Simulation summary

- Ba6Ag2Al (space group Fmmm, no. 69): r²SCAN+rVV10 mean atoms-in-molecules (AIM) basin volume for Ba 42.1 Å³, mean atoms-in-molecules (AIM) basin volume for Ag 44.7 Å³, mean atoms-in-molecules (AIM) basin volume for Al 49.0 Å³
- rubidium tetraperoxotantalate (Rb3Ta(O2)4) (space group I-42m, no. 121): r²SCAN shifted to the HSE06 gap long-wavelength refractive index 1.66, electronic dielectric constant 2.76, refractive index at 589 nm 1.68, optical birefringence (λ → ∞) 0.090, Δn at 589 nm 0.093, Abbe number (νd) 57
- RbSbClF3 (space group P-1): r²SCAN shifted to the HSE06 gap principal refractive index at 589 nm (49° from a) 1.63, refractive index for 589 nm light polarised at an angle of 6° to the b-axis 1.75, refractive index at 589 nm at 34° to the c axis 1.77
- ScMg3 (space group P4/mmm, no. 123): r²SCAN elastic stiffness C11 74.7 GPa, elastic stiffness C12 17.1 GPa, elastic stiffness C13 40.1 GPa, elastic stiffness C33 49.3 GPa, elastic stiffness C44 50.9 GPa, elastic stiffness C66 20.5 GPa
- SrMg2CuAu4 (space group R-3m, no. 166): r²SCAN mean atomic volume 20.3 Å³ per atom
- K3Y3TeS8 (space group R-3m, no. 166): r²SCAN+rVV10 mean atoms-in-molecules (AIM) basin volume for K 21.3 Å³, mean atoms-in-molecules (AIM) basin volume for Y 14.5 Å³, mean atoms-in-molecules (AIM) basin volume for Te 19.6 Å³, mean atoms-in-molecules (AIM) basin volume for S 33.5 Å³
- BaPtCm2O5 (space group P4/mbm, no. 127): r²SCAN energy above hull (E_hull) 0.0 meV/atom, E_coh per atom 6.06 eV per atom, theoretical density 11.23 g/cm³, total magnetic moment 0.00 μB per formula unit, spin-orbit-corrected formation energy per atom -2.769 eV per atom
- K2CeS3 (space group C2/m, no. 12): r²SCAN+rVV10 shifted to the HSE06 gap long-wavelength refractive index 2.24, electronic dielectric constant 5.04, refractive index at 589 nm 2.54, optical birefringence (λ → ∞) 0.172, Δn at 589 nm 0.336, photon energy hν at the 1 per micron onset of direct absorption 2.53 eV
- ordered BaPt3Sn0.5Ge0.5 (space group C2/m, no. 12): r²SCAN ΔHf -0.74 eV per atom
- Y6Ge2SbS3 (space group C2/m): r²SCAN ε2 at 0.5 eV excluding the intraband (Drude) term 1.4, ε2 at 0.75 eV excluding the intraband (Drude) term 2.5, ε2 at 1 eV excluding the intraband (Drude) term 6.3, ε2 at 1.25 eV excluding the intraband (Drude) term 8.7, ε2 at 1.5 eV excluding the intraband (Drude) term 9.6, ε2 at 2 eV excluding the intraband (Drude) term 9.3
- Zr3CuAu2Al3 (space group P-62m): r²SCAN intraband plasma frequency 1.83 eV, rms band velocity at the Fermi level 2.50 ×10⁵ m/s, ρλ 40.1 ×10⁻¹⁶ Ω m², smallest intraband plasma frequency 1.72 eV, maximum Drude plasma frequency 2.04 eV, product of resistivity and electron mean free path along the most favourable axis 34.2 ×10⁻¹⁶ Ω m²
- C24H16Cu2FeI4N8 (space group P-1, no. 2): r²SCAN+rVV10 ΔHf 0.10 eV per atom